{"compound": "trimethylindium molecule adsorbed on the bare (110) surface of GaSb", "system": "coverage 0.63 per nm², reacted: split into InC2H6 (on Sb) and CH3 (on Ga), 1 In-C bond opened", "method": "RPBE-D3//r²SCAN+rVV10", "remark": "the same calculation in r2SCAN+rVV10 missed its lab check", "reactive chemisorption energy, gas-phase reference (negative = exothermic) [eV]": -1.37}
{"compound": "GaN", "system": "Ge–Fe complex (Ge_Ga–Fe_Ga), charge 0, spin 2, about C1 symmetry, nucleus: Fe with 4 N at 2.02 to 2.10 Å, part of the defect and with the most spin", "method": "DFT-HSE06", "remark": "transition-metal guests' couplings missed their lab check; the orbital term is left out, and may be large", "⁵⁷Fe principal HFCC (least of the three by magnitude) [MHz]": -2.82, "⁵⁷Fe hyperfine coupling constant A_2 (principal values A_1, A_2, A_3 in order of magnitude) [MHz]": -17.9, "⁵⁷Fe hyperfine A-tensor principal value (largest in magnitude) [MHz]": -21.7, "core-polarization contribution to the ⁵⁷Fe isotropic hyperfine coupling constant [MHz]": -29.5}
{"compound": "5-cation-layer unsupported (011) slab of polar Pmn2_1 HfO2", "system": "indexed on a 3.4 × 5.1 × 3.8 Å cell, with 2 × (O replaced by 2 F) on each face per 43 Å² cell, faces named by its polarization as cut", "method": "r²SCAN+rVV10", "remark": "not checked against measurements; the film left that phase as it relaxed, and what it became depends on the search", "mean F bond length, 1-cation site, positive polar surface [angstrom]": 1.92, "mean Bader charge, F with CN = 1 (cations), positive-polarization face [e]": -0.69, "⟨M–F⟩ bond length of 2-coordinated F at the positive polar (P⁺) termination [angstrom]": 2.16, "average Bader charge of 2-fold coordinated F on the positive polar surface [e]": -0.74, "⟨M–F⟩ bond length of 3-coordinated F at the positive polar (P⁺) termination [angstrom]": 2.20, "average Bader charge of 3-fold coordinated F on the positive polar surface [e]": -0.77}
{"compound": "diffusion of the pair of substitutional Cr and a vacancy on Al sites in bulk CsCl-type IrAl", "method": "RPBE", "remark": "not checked against measurements", "activation barrier for migration [eV]": 3.23}
{"compound": "α-cristobalite SiO2(101) with 4.9 single silanols per nm²", "system": "band of the antisymmetric Si-O stretch of O bonded to two Si (one mode per cell) at the reacting site after the step O-H* + SiMe3(OEt) → O-SiMe2(OEt)* + CH4, 1.6 nm² cell", "method": "r²SCAN+rVV10", "remark": "such values missed their lab check in r2SCAN+rVV10; the product may have lower forms", "harmonic frequency [cm^-1]": 1192, "harmonic freq. (deuterated, H → D) [cm^-1]": 1192}
{"compound": "the aqueous cleavage of the In-O bond of In(OH)2(H2O)-OSi(OH)3 (a cluster model of a silicate of In) by HF2⁻", "system": "3 further explicit waters, etchant at 1 mol/L, a path on which the metal first binds the new group", "method": "PBE0-D3(BJ)/SMD//B3LYP-D4", "remark": "this method missed its lab check; includes the metal's uptake of water; the metal may hold too few waters; forms with a further bridge, which can be much lower, were left out", "free-energy change from the separated reactants to the third intermediate at 25 °C (scissile bond intact, incoming non-water group coordinated to the metal) [kJ/mol]": -43.6, "Gibbs free energy change at 25 °C on going from the separated reactants to transition state 4 (breaking of the In-O bond) [kJ/mol]": -28.9, "product-complex free energy at 25 °C, referenced to the free reactants [kJ/mol]": -47.7}
{"compound": "amorphous InGaZnO_x (In/Ga/Zn molar ratio 1/1/2)", "system": "O atom (bonded to 4 Zn; 3.72 Å from the defect) at an O vacancy (charge +2; the missing O was bonded to 2 Ga and 1 Zn; nearest metals Zn at 2.6 Å, Ga at 2.9 Å, Ga at 3.0 Å, Zn at 3.1 Å and Zn at 3.2 Å)", "method": "LAK on r²SCAN geometries", "remark": "such values missed their lab check; a learned potential made the glass; includes a lasting rearrangement of the glass", "¹⁷O QCC (C_Q) [MHz]": -2.54}
{"compound": "amorphous InGaZnO_x (In/Ga/Zn molar ratio 5/1/3)", "system": "O atom (neighbours Zn at 1.97 Å (which has 4 O), Zn at 1.99 Å (4 O), In at 2.07 Å (5 O), In at 2.20 Å (6 O)), defect-free, melt-quenched sample 6, broadened by 1 eV, energy scale aligned to the experimental peak of ZnO", "method": "r²SCAN with a full core hole", "remark": "such values missed their lab check; a learned potential made the glass", "X-ray absorption onset E_onset at the O K edge (0.25 Mb criterion) [eV]": 532.08, "O K-edge XAS intensity-weighted average energy (IWAE, 528–548 eV) [eV]": 538.40, "photon energy of the 1st of 2 absorption maxima at the oxygen K edge [eV]": 535.4, "energy of the 2nd of 2 peaks in the O K-edge XANES [eV]": 537.7}